Calculated properties

At the r2SCAN+rVV10 level, the etch step SF6(g) → 2 F (each on 1 In) + SF4 (near the surface, with no covalent bond to it) (SF6 breaking its S-F bond) on bare InP(110) surface (surface unit cell of 1.47 nm²) (remark: its electronic state is in doubt) shows a ZPE correction to the reaction energy (separated reactants → product) of -0.16 eV.
At the r2SCAN+rVV10 level, one CH4 molecule in amorphous GeS2 (at one cell's bottleneck, in a ring of 12 Ge and 12 S atoms, centred 2.61 Å from the nearest atom of the undisturbed glass, closest contact H to S 2.55 Å, at the transition state) (remark: a learned potential made the glass) shows a harmonic vibrational frequency of the guest's highest mode with the glass atoms frozen of 3190 cm⁻¹, a 2nd highest harmonic vibrational wavenumber of the guest in the rigid glass of 3140 cm⁻¹, a 3rd highest harmonic frequency from the guest-only partial Hessian of 3120 cm⁻¹, a 4th highest harmonic eigenfrequency of the guest with the glass immobilised of 3000 cm⁻¹, a 5th highest harmonic eigenfrequency of the guest with the glass immobilised of 1530 cm⁻¹ and a 6th highest harmonic eigenfrequency of the guest with the glass immobilised of 1530 cm⁻¹.
At the r²SCAN level, a Ga atom (bonded to 4 O; 3.52 Å from the defect) at an O vacancy holding one H (charge +1; as H on metal; the missing O was bonded to 1 In, 1 Ga and 1 Zn; nearest metals Ga at 2.1 Å, Zn at 2.1 Å, In at 2.7 Å, Ga at 2.7 Å and Zn at 3.1 Å) in amorphous mixed oxide of indium, gallium and zinc in the atomic proportions 1:4:1 (remark: such values missed their lab check; a learned potential made the glass) shows a ⁷¹Ga QCC (C_Q) of -17.3 MHz and an asymmetry parameter of the nuclear quadrupole interaction of 0.47.
According to r²SCAN, an O atom (bonded to 1 In and 3 Ga; 3.64 Å from the defect) at an O vacancy (charge +2; the missing O was bonded to 2 Ga; nearest metals Ga at 2.2 Å, Ga at 2.7 Å, Ga at 2.9 Å, In at 3.4 Å and In at 3.5 Å) in amorphous indium-gallium oxide (1:2 In:Ga) (remark: not checked against measurements; a learned potential made the glass; without the cell's charged background, about 0.2 eV higher per unit of positive charge; with the core hole its sign may differ) has an initial-state O 1s core-level binding energy shift relative to the O average in the defect-free film of 0.82 eV and an initial-state O 1s core-level binding energy shift relative to the same atom in the defect-free structure of 0.11 eV.
According to HSE06 ΔSCF on r2SCAN+rVV10 geometries, a C atom (bonded to 3 H and Al, and to Hf of the surface) of intact adsorbed AlMe3 on F/a-HfO₂ at 6.7 F atoms nm⁻² (coverage 0.84 × 10¹⁴ cm⁻²) (remark: its lab check passed, but had no case like this; one small patch, and a learned potential made the glass; the surface is metastable, as it has a lower form) has a C 1s binding energy (referenced to the vacuum level of the adsorbate-free surface, calibrated to one measured line) of 289.24 eV.
At the rev-vdW-DF2 level, CH2CH2I adsorbed on Mo(110) precovered with 1.1 PhMe per nm² (1.75 nm² cell) (remark: an adsorbed state may be short-lived) shows a shortest C–Mo bond length between adsorbate and surface of 2.29 Å, a shortest H–Mo bond length between adsorbate and surface of 2.12 Å, a max. C-H bond length (adsorbate) of 1.14 Å, a d_C–C of the adsorbed species of 1.50 Å and a C-I bond length of the adsorbed species of 2.27 Å.
At the ωB97X-D3(BJ) level, the gas-phase silylation MoH2Cp2 + SiH4 → MoH2(SiH3)Cp + CpH (remark: an atom bridges the metal and another atom in the product) shows a newly formed Mo–Si bond distance in product 1 of 2.33 Å, a Mo-Si Mayer BO (bond formed, product 1) of 1.07 and a charge on Mo in the first product from Hirshfeld population analysis of 0.31 e.
According to HSE06, the complex formed by a vacancy and substitutional sulfur in Si (minimum-energy configuration at every charge state) has a formation enthalpy change ΔH_f of the defect (q = +1, E_F = E_VBM) at -1.5% hydrostatic volumetric strain of -156 meV, a formation enthalpy change ΔH_f of the defect (q = +1, E_F = E_VBM) at +1.5% hydrostatic volumetric strain of 128 meV, a strain-induced change in formation energy of the defect in charge state +1 with the Fermi level at the valence band maximum, most favourable orientation, (001) biaxial strain of -2% of -443 meV, a strain-induced change in formation energy of the defect in charge state +1 with the Fermi level at the valence band maximum, most favourable orientation, (001) biaxial strain of +2% of 236 meV, a formation enthalpy change of the defect in charge state +1 with uniaxial loading along [110] to -1% strain, preferred orientation, Fermi energy at the valence-band edge of -163 meV and a formation enthalpy change of the defect in charge state +1 with uniaxial loading along [110] to +1% strain, preferred orientation, Fermi energy at the valence-band edge of 15 meV.
According to HSE06, Fe on Al's site in wurtzite AlN (space group P63mc) (charge +1, spin 2, about C3v symmetry, nucleus: Al with 4 N at 1.89 Å, 5.01 Å from the atom with the most spin) has a ²⁷Al C_Q of 0.35 MHz, a net spin within the atom's Voronoi cell of 0.002 electrons and a d-orbital spin population in the atom's PAW sphere of 0.001 electrons.
At the ωB97M-V/SMD//B3LYP-D4 level, Zr–O bond cleavage in Zr(OH)₃-OZr(OH)₃ (a cluster model of ZrO₂) by HF in aqueous solution (6 further explicit waters, etchant at 1 mol/L, a second alternative to the lowest path found, a path on which the metal first binds the new group) (remark: this method missed its lab check; the metal has fewer neighbors than in many solids, so may react far more easily than its film; the metal may hold too few waters; ωB97M-V's barriers on metals are below measured ones; forms with a further bridge, which can be much lower, were left out) shows an activation free energy at 25 °C (largest rise from the reactants or any earlier minimum) of 53.6 kJ mol⁻¹.
At the PBEsol level, rock salt AlN with P on 4.17% of the anion sites (fully relaxed Al₄₈P₂N₄₆ supercell) (remark: not checked against measurements) shows a unit-cell edge length a of 4.098 Å.
At the DD-PBE0 on HSE06 geometries level, manganese replacing boron in cubic BN (space group F4̄3m) (charge +1, spin 1/2, about D2d symmetry, nucleus: B with 4 N at 1.56 Å, 5.12 Å from the atom with the most spin, mean of 4 alike) shows a ¹¹B Fermi contact term A_iso of 0.44 MHz, a dipolar hyperfine coupling T of ¹¹B (A∥ = a_iso + 2T) of 0.17 MHz, a C_Q(¹¹B) of -0.09 MHz and a net spin within the atom's Voronoi cell of 0.000 electrons.
At the HSE06 level, cobalt replacing hafnium in ordered Hf₀.₅Zr₀.₅O₂ (space group Cmmm) (remark: less sure for a partly filled d or f shell; the host's gap may be too narrow; this method missed its lab check) shows a (-/2+) transition level above the valence band of 0.72 eV, a (-/2+) transition level below the conduction band of 4.64 eV, a (2-/-) double acceptor level above the valence band of 1.82 eV and a (2-/-) double acceptor level below the conduction band of 3.54 eV.
At the HSE06//r2SCAN+rVV10 level, the removal of one surface atom as AlF3(g) on initially clean α-Al₂O₃(11̄02) after 1:2 replacement of oxygen by fluorine (8.2 O nm⁻² replaced) (surface unit cell of 1.22 nm²) (remark: not checked against measurements; a rebuilt layer, which a real surface needn't reach; an upper bound) shows a lowest removal energy found among the sites, with any ligands supplied by the surface of 3.20 eV.
According to HSE06, an O vacancy with added NH near the interface of amorphous Al₂O₃ on amorphous InGaZnO₄ (0.2 Å into the a-InGaZnO₄ from interface 1) (remark: one site in one model; a lower structure may be missing; the passivant doesn't stay bonded at the defect; includes a wider rearrangement of the stack; an unsure charge correction; not checked against measurements) has a reaction energy of passivation referenced to N₂ and H₂ molecules (exothermic < 0), Fermi level at amorphous InGaZnO₄ mid-gap of -0.43 eV and an energy of the passivation reaction with NH₃ that releases H₂ (negative = exothermic), E_F at midgap of amorphous InGaZnO₄ of 0.68 eV.
At the harmonic transition-state theory on RPBE//rev-vdW-DF2 level, SiH₂I₂* → SiHI₂* + H* on the Si-terminated tetragonal MoSi₂(112) surface with 1.8 C₆H₆/nm² preadsorbed (1.65 nm² surface supercell) shows a log10(reaction probability per collision from the gas) at 300 °C, site blocking by the layer ignored of -11.4.
At the HSE06 level, the complex formed by a silicon-on-hafnium antisite defect and fluorine replacing oxygen in tetragonal HfO₄Si (space group I4₁/amd) (charge +2, spin 1/2, about C1 symmetry, nucleus: O with 1 Si at 1.67 Å and 1 Hf at 2.15 Å, with the most spin) shows a smallest-magnitude principal value of the ¹⁷O hyperfine tensor of 66.9 MHz, a principal component of A(¹⁷O) with the second-largest magnitude of 67.9 MHz, a principal component of A(¹⁷O) with the largest absolute value of -279 MHz and a core contribution to the ¹⁷O Fermi contact term of 97.1 MHz.
At the PW6B95-D3(BJ)//ωB97X-D3(BJ) level, the gas-phase protolysis Ti(NH2)I3 + NH3 → Ti(NH2)2I2 + HI (remark: the same calculation in ωB97M-V missed its lab check on transition metals' reaction enthalpies) shows an enthalpy of reaction at 298 K of 62.5 kJ mol⁻¹.
According to r2SCAN ΔSCF, a Ta atom (bonded to 6 N at 2.24 to 2.30 Å and 1 Ta at 2.79 Å; 2.2 Å into the electrode from the electrode's outer plane) in a stack of amorphous Al₂O₃ layer between (001)-oriented TaN electrodes (remark: atoms' shifts narrowly missed their lab check; one small model of the interface; the stack has a lower, rebuilt form) has a Ta 4f binding energy relative to gas-phase TaF₅ (solid referenced to the Fermi level, gas to the vacuum level) of -12.11 eV and a XPS binding-energy shift of Ta 4f referenced to the average line in the electrode's interior of -0.34 eV.
At the ωB97M-V/C-PCM//B3LYP-D4 with no outer waters level, the aqueous-phase ligand exchange equilibrium [V(H₂O)₆]³⁺ + NH₂OH ⇄ [V(NH₂OH)(H₂O)₅]³⁺ + H₂O (ligand, in any protonation state: hydroxylamine) (remark: the same calculation in ωB97M-V/SMD missed its lab check) shows a log K for binding at 25 °C of 10.2.
According to r2SCAN+rVV10, the etch step *Ga + *OH + HF(g) → *Ga-F + H2O(g) (HF turning OH into H2O; once the site has reacted with 1 HF) on bare β-Ga2O3(010) (1.37 nm² cell) (remark: the surface is metastable, as it has a lower form) has a vacuum-aligned highest occupied level of the product slab, free of gaseous products of -6.71 eV, a bottom of the slab's unoccupied states relative to vacuum at the end of the step, with any evolved gas removed of -4.83 eV and a shift in the out-of-plane dipole per cell relative to the pre-step surface (positive toward vacuum, after reaction and loss of any volatile product) of -0.13 e Å.
According to r2SCAN-D4/SMD//B3LYP-D4, the aqueous cleavage of the Si-O bond of Si(OH)-O at a corner of the cube Si8O12, whose other corners bear H (a cluster model of SiO2) by water (helped by H3PO4) (3 extra explicit H2O, [etchant] = 1 M, associative pathway) (remark: this method missed its lab check) has an activation free energy at 25 °C (largest rise from the reactants or any earlier minimum) of 84.7 kJ mol⁻¹ and a lg(k/s⁻¹) per bond from Eyring theory at 25 °C and c(etchant) = 1 mol/L of -2.0.
According to HISS, F on O's site in amorphous InGaZnO4 of low density (4.75 g/cm³) (mean over sites) (remark: a learned potential made the glass; not checked against measurements; some of its traps are shallow in r2SCAN, and may ionise in a larger cell) has a (-/+) transition level below the conduction band of -0.10 eV.
According to ωB97X-D3(BJ), the gas-phase ligand exchange Ti(N(CH3)2)3Cp + SiH2Cl2 → Ti(N(CH3)2)2CpCl + SiH2ClN(CH3)2 has a ΔS‡ (298 K, 1 bar, singlet path, vs. separated reactants) of -233.3 J/(mol K) and a ZPVE term in the enthalpy barrier for the singlet channel with respect to infinitely separated reactants of 16.0 kJ mol⁻¹.